optB88-vdW//rev-vdW-DF2 run on CH3C(O)2CHC(CH2)O* + O* -> CH3C(O)2CC(CH2)O* + OH* on Mo (111) (remark: not checked against measurements) finished: ΔE_rxn (species adsorbed separately) = 0.62 eV
rev-vdW-DF2 run on AlH(CH3)2 on Al/Ni-terminated NiAl(110) in the presence of preadsorbed nickel (22.4 × 10¹⁴ atoms/cm²), supercell area of 0.94 nm² (remark: the surface itself rearranges; the program warned about an electronic state; the layer rearranges into a higher form than its reference, and a lower one may exist; an adsorbed state may be short-lived; it may split as it lands) finished: net charge of the adsorbed species by Bader analysis = 0.51 e, adsorbate-induced work function change = -0.79 eV, highest unscaled harmonic adsorbate frequency ω_max = 3014 cm-1
DD-PBE0 on HSE06 geometries run on β-Si3N4 [P63/m], Tc on Si's site, charge -2, spin 1/2, about C1 symmetry, nucleus: Si with 4 N at 1.65 to 1.78 Å, 2.6 Å from the atom with the most spin (remark: the isotropic part lacks core polarization) finished: ²⁹Si a_iso = -6.00 MHz, silicon-29 dipolar hyperfine coupling constant (A∥ − A_iso)/2 = -1.17 MHz
LAK on r2SCAN geometries run on amorphous In-Ga-Zn-O (In:Ga:Zn = 1:2:1), O atom (bonded to 2 In and 2 Ga; 3.71 Å from the defect) at interstitial H (charge -1; as H on metal; nearest metals Zn at 1.6 Å, Zn at 1.8 Å, Zn at 2.9 Å, In at 3.3 Å and Ga at 3.5 Å) (remark: such values missed their lab check; a learned potential made the glass; usually not the lowest form at this charge; includes a lasting rearrangement of the glass) finished: ¹⁷O quadrupole coupling constant (C_Q) = 2.69 MHz
DD-RSH-CAM run on rhombohedral BTO, Pt interstitial defect (remark: a lower state may be missing; this method missed its lab check on levels) finished: E_ZPL (electron capture, initial charge +3) = 3.82 eV, relaxation energy for electron capture in charge state +3 = 0.97 eV, average phonon energy ⟨ħω⟩ for electron trapping at a defect of charge +3 = 74 meV, S (Huang–Rhys, lower bound) for e⁻ capture at q = +3 = 13.1, classical barrier height Eb for radiationless electron capture at defect charge +3 = 2.08 eV, emission peak energy for radiative electron capture in charge state +3 = 2.85 eV
PBEsol ΔSCF on HSE06 geometries run on Al2O3 on In0.5Ga0.5As(001) (cation-term.), O atom (bonded to 1 Al at 1.80 Å, 1 Ga at 2.00 Å and 1 In at 2.14 Å; 5.0 Å from the defect's centre; 0.1 Å into the amorphous Al2O3 from the interface) at an O vacancy (charge 0; at the interface) in a stack (remark: atoms' shifts narrowly missed their lab check; one small model of the interface; the alloy is an ordered stand-in; includes a wider rearrangement of the stack; its carriers may lie in a trap of the stack's own; atoms move off their sites) finished: O 1s core-electron binding energy shift (ΔCEBE), zeroed at the interior average of the amorphous Al2O3 film without the defect = -0.71 eV, O 1s core-level shift in the initial-state approximation, relative to the average for atoms inside the amorphous Al2O3 in the absence of the defect = 0.73 eV, ΔBE(O 1s), final-state component, w.r.t. avg. BE inside defect-free a-Al2O3 = -1.44 eV
PBE0-D3(BJ) on r2SCAN+rVV10 geometries run on hydrogenated amorphous silicon carbide (a-SiC:H, 42 at.% H, Si40C44H60 cell), reaction Si-CH3 + HBr → Si-Br + CH4 of one molecule with one Si-CH3 bond, for one 1.88 Å bond chosen for a low-energy transition state, attacked Si bonded to 4 C, leaving C bonded to 3 H and 1 Si at 106°, 108° and 120° to that bond (remark: the glass is a bond-switching model) finished: calculated Eg(Γ) before the molecule arrives = 4.47 eV, calculated Γ-point electronic gap of the cell in the initial state (molecule in place, not yet reacted) = 4.46 eV, calculated transition-state band gap at Γ = 4.37 eV, calculated Γ-point band gap of the product supercell = 4.42 eV
rev-vdW-DF2 run on pristine (0001) facet of Ti, ordered monolayer of the carboxylic acid C7H6O2 (R-COOH → RCOO* + ½ H2, R = phenyl), areal density 4.49 nm⁻², 2-molecule supercell (remark: this kind of calculation missed its lab check; r2SCAN+rVV10's magnetism here may be an artefact; a carboxylate has bent over, and binds through its carbon too; without spin, though the layer may be magnetic) finished: molecular layer thickness, taken as the vertical distance from the uncoated surface's top atom to the layer's top atom, H not counted = 5.9 angstrom
HSE06 run on gallium(III) nitride, Cd-on-Ga substitution neighboring an In-on-Ga substitution, charge +1, spin 1, about C1 symmetry, nucleus: Ga with 4 N at 1.93 to 1.94 Å, 3.89 Å from the atom with the most spin finished: ∫(ρ↑ − ρ↓) dV over the atom's Voronoi cell = -0.007 electrons, integrated s spin density inside the atomic PAW sphere = -0.005 electrons, atomic p spin population ρp (PAW sphere) = -0.008 electrons, atomic d spin population ρd (PAW sphere) = 0.008 electrons
LAK ΔSCF on r2SCAN geometries run on amorphous gallium zinc oxide with an atomic Ga:Zn ratio of 5:1, O atom (of a hydroxyl; neighbours Ga at 1.88 Å (which has 5 O), Ga at 2.07 Å (5 O); H at 0.989 Å; 0.99 Å from the defect) at interstitial H (charge -1; as a hydroxyl; nearest metals Ga at 2.3 Å, Ga at 2.6 Å, Ga at 2.7 Å, Zn at 3.0 Å and Ga at 3.2 Å) (remark: a learned potential made the glass; metals trap two of the electrons; includes a lasting rearrangement of the glass; without the cell's charged background, about 0.2 eV higher per unit of positive charge) finished: O 1s core-level shift (CLS) from the mean O binding energy in the pristine film = 0.69 eV
LAK with a full core hole on r2SCAN geometries run on amorphous gallium zinc oxide with an atomic Ga:Zn ratio of 1:1, O atom (neighbours Ga at 1.83 Å (which has 4 O), Ga at 1.88 Å (4 O), Ga at 1.90 Å (4 O)), pristine structure from quench run 6, 1 eV line broadening, absolute energy scale set by the measured peak of ZnO (remark: not checked against measurements; a learned potential made the glass) finished: peak absorption cross section at the oxygen K edge (1st peak out of 2) = 0.97 Mb, O K-edge absorption cross section at the 2nd of 2 peaks = 0.92 Mb
r2SCAN on r2SCAN+rVV10 geometries run on hydroxylated monoclinic ZrO2(-111), with 4.5 bridging OH per nm², Hf atom (bonded to 4 I, and to 2 O of the surface) of intact adsorbed HfI4, coverage 0.75 per nm² (remark: a bond of the surface opens) finished: ground-state partial charge on Hf from Bader analysis = 2.27 e, q_Bader(Hf) with the core hole (hole charge included) = 2.12 e, ΔN_Bader of the adsorbate (core-hole state minus ground state, overestimates charge transfer) = 0.33
PBEsol run on α-cristobalite SiO2(101) with 4.9 single silanols per nm², band of the umbrella of CH3 bonded to Al (3 modes per cell) at the reacting site after the step O-SiMe3* + [AlMe2(OiPr)]2 → O-Al2Me3(OiPr)2* + SiMe4 (earlier: SiMe3(NMe2) binds at O-H and loses NMe2 as HNMe2), 1.6 nm² cell (remark: such values missed their lab check in r2SCAN+rVV10; the product may have lower forms) finished: harmonic band position averaged over modes with intensities as weights = 1146 cm-1
r2SCAN run on amorphous indium zinc oxide with an atomic In:Zn ratio of 2:1, O atom (bonded to 2 In and 2 Zn; 3.70 Å from the defect) at interstitial H (charge -1; as H on metal; nearest metals Zn at 1.6 Å, Zn at 2.2 Å, Zn at 2.7 Å, In at 2.8 Å and Zn at 3.0 Å) (remark: not checked against measurements; a learned potential made the glass; usually not the lowest form at this charge; includes a lasting rearrangement of the glass; without the cell's charged background, about 0.2 eV higher per unit of positive charge; with the core hole its sign may differ) finished: O 1s BE shift (initial state only) vs. mean O BE of the defect-free film = 0.31 eV, O 1s BE shift (initial state only, same atom, defective minus pristine) = 0.02 eV
r2SCAN on HSE06 geometries run on hexagonal lanthana, Si-on-La substitution neighboring a H interstitial defect, charge +1, spin 1/2, about C1 symmetry, nucleus: La with 7 O at 2.33 to 2.80 Å and 1 H at 2.79 Å, with the most spin (remark: hardly checked against measurements for such a metal; this charge is never the stable one; probably depends on the cell's size; the orbital term is left out, and may be large; the isotropic part lacks core polarization) finished: ¹³⁹La Fermi contact hyperfine coupling = 71.7 MHz, ¹³⁹La dipolar hyperfine term A_dip (A∥ = A_iso + 2A_dip) = 11.7 MHz
r2SCAN+rVV10 run on Pt(111), with a quarter layer of O in fcc hollows (2×2), surface Pt atom (bonded to 9 Pt, and to O of the adsorbate; 1.2 Å below the adsorbate-free surface's top heavy atom) beside reacted acetic acid (split into C2H3O (on O and Pt) and OH (on Pt)), coverage 0.94 per nm² (remark: other products may be lower) finished: length of the shortest platinum–platinum bond = 2.76 angstrom, length of the longest platinum–platinum bond = 2.83 angstrom, r(Pt_surf–O_ads) = 2.07 angstrom
HSE06-D3(BJ) on r2SCAN+rVV10 geometries run on a bilayer of HfSSe (S-Hf-Se from the bottom) on ZrS2 in AbC BaC stacking, sites lettered from the bottom, anions in capitals, strained to a common lattice (remark: not checked against measurements; sensitive to the layer spacing, which this method didn't relax) finished: relative energy ΔE (reference: AbC AcB stacking) = 1.93 meV per unit cell
rev-vdW-DF2 run on RuO4 adsorption complex on clean Pd(111), adsorbed without dissociation, 0.95/nm² finished: minimum O-Pd distance between adsorbate O and surface Pd = 2.05 angstrom
r2SCAN run on amorphous indium gallium oxide with an atomic In:Ga ratio of 2:1, O atom (bonded to 4 In; 2.93 Å from the defect) at interstitial H (charge +1; as a hydroxyl; nearest metals In at 2.6 Å, Ga at 2.6 Å, In at 2.7 Å, In at 2.8 Å and In at 3.5 Å) (remark: such values missed their lab check; a learned potential made the glass) finished: ¹⁷O quadrupole coupling constant (C_Q) = -1.96 MHz, EFG asymmetry parameter η = 0.78
LAK on r2SCAN geometries run on amorphous InGaZnO4, O atom (bonded to 1 In, 1 Ga and 2 Zn; 3.21 Å from the defect) at interstitial H (charge -1; as H on metal; nearest metals In at 1.8 Å, In at 2.2 Å, Zn at 2.4 Å, Ga at 3.1 Å and Ga at 3.3 Å) (remark: such values missed their lab check; a learned potential made the glass; usually not the lowest form at this charge; includes a lasting rearrangement of the glass; the sign means little, as η is near 1) finished: ¹⁷O quadrupole coupling constant (C_Q) = -1.08 MHz
r2SCAN+rVV10 run on Al3O3N glass, reaction Al-N + NH3 → Al-NH2 + H-N of one molecule with one Al-N bond, FS, typical bond of 1.92 Å, Al bonded to 2 O and 2 N, leaving N to 4 Al at 100°, 101° and 113° to it (remark: a learned potential made the glass; other bonds change too) finished: QTAIM charge of the attacked Al center = 2.45 e, net atomic charge of the leaving N from Bader analysis = -2.01 e, net Bader charge on the reacting molecule's N = -1.68 e, Bader charge on the transferred H atom = 0.41 e
rev-vdW-DF2 run on the reaction Ru(chd)(CO)3* → Ru(cyclo[CH2CHCHCHCHCH])(CO)3* + H* on Ru(10-15) precovered with 5.9 O per nm², 1.69 nm² cell, chd: 1,3-cyclohexadiene (remark: this method missed its lab check on clean surfaces' barriers; a ligand is bound by another atom than usual; the layer rearranges into a higher form than its reference, and a lower one may exist; an adsorbed state may be short-lived; the search may have missed a lower arrangement of the layer) finished: transition-state energy relative to the adsorbed reactant = 1.23 eV
r2SCAN+rVV10 on r2SCAN geometries run on an extra Ni atom in porous organosilicate glass (SiCOH) with two methyl groups to three Si, charge +1, Fermi level at mid-gap, mean over cells' lowest sites (remark: not checked against measurements; the glass is a bond-switching model) finished: E_sol vs. bulk Ni = 2.66 eV, E_sol (ref. free Ni atom) = -2.19 eV
r2SCAN run on rutile germania, Ca-on-Ge substitution finished: number of unpaired electrons in the -1 charge state = 1, number of unpaired electrons in the -2 charge state = 0.0
r2SCAN run on hafnium diboride [P6/mmm], Ti impurity, chemical potentials bounded by the elemental phases or spontaneous vacancy formation, competing compounds not considered (remark: not checked against measurements; may not be converged with the cell's size; this route is in doubt) finished: Hf-rich equilibrium activation enthalpy of interstitial diffusion, with its most stable site as the zero of energy = 13.14 eV, B-rich equilibrium activation enthalpy of interstitial diffusion, with its most stable site as the zero of energy = 16.35 eV
HSE06 run on HfO2 [Pca21], F on O's site next to Y on Hf's site, charge +1, spin 1/2, on the O site with 3 Hf at a mean 2.10 Å, about C1 symmetry, nucleus: Hf with 7 O at 2.09 to 2.23 Å, 2.12 Å from the atom with the most spin (remark: the electron may be partly the host's own; the isotropic part lacks core polarization) finished: ¹⁷⁷Hf isotropic hyperfine parameter a_iso = -18.8 MHz, ¹⁷⁷Hf anisotropic hyperfine parameter b (A∥ = a + 2b) = -0.66 MHz
binary-encounter-Bethe (BEB) theory on G0W0 levels//ωB97X-D3(BJ) run on gaseous Ga(NHMe)3, name: tris(methylamido)gallium (remark: not checked against measurements) finished: total electron-impact ionization cross section at 70 eV = 20.4 Å², total electron-impact ionization cross section at 100 eV = 20.0 Å², total electron-impact ionization cross section at 200 eV = 16.2 Å², total electron-impact ionization cross section at 500 eV = 9.80 Å², total electron-impact ionization cross section at 1000 eV = 6.06 Å²
LDA on PBEsol geometries run on WC [P-6m2], randomly placed Ti atoms on W sites, 2.9 per 100 lattice sites, or 6% of the W sites finished: g(EF), electronic density of states per atom at the Fermi level = 0.23 states/(eV atom)
LDA run on perovskite-phase SrHfO3 with 1 indium and 1 tantalum co-substituted for hafnium in every 8 formula units, minimum-energy configuration among those sampled, fully optimized, P-1 symmetry, a ≤ b ≤ c in pseudocubic notation (remark: the same calculation in PBEsol on the r2SCAN+rVV10 structure missed its lab check) finished: high-frequency dielectric constant along a = 4.47, ε^∞_bb = 4.51, high-frequency relative permittivity parallel to the c axis = 4.49
RPBE on rescaled r2SCAN geometries run on TiAl [P4/mmm], free-standing 1.01 nm diameter [100] nanowire, indices of the four-atom cell, 20 atoms per repeat, as Al10Ti10 finished: maximum magnetic moment per atomic site = 1.23 μB, lowest signed atom-resolved magnetic moment (positive along the largest moment) = -1.08 μB, net total of the atom-resolved magnetic moments (20-atom cell) = 2.93 μB
HSE06 ΔSCF run on amorphous Al2O3 on amorphous SiO2, O atom (bonded to 3 Al at 1.75 to 1.82 Å; 3.5 Å from the defect's centre; 3.4 Å into the amorphous Al2O3 from the interface) at an O vacancy with added 2 H (charge +2; 0.4 Å into the amorphous Al2O3 from the interface) in a stack (remark: atoms' shifts narrowly missed their lab check; one small model of the interface; includes a wider rearrangement of the stack) finished: O 1s chemical shift relative to the same atom in the absence of the defect = 1.97 eV
LDA + Landauer transport run on Co substituting for Si at the (011) twin boundary in MnP-type NiSi, 1.51 solute atoms per nm² (remark: the same calculation in r2SCAN missed its lab check on pure metals' clean boundaries; the solute hardly binds there; the solute's site lies off the boundary plane; what a magnetic solute adds depends strongly on the functional; may not be converged) finished: ΔγGB (specific resistance change from the clean GB) = 0.52 fΩ m², resistance–area product (RA) = 2.28 fΩ m², mean electron reflectance = 56.6 %, area-normalised Landauer conductance, G/A = 0.2480 ×10¹⁵ S/m²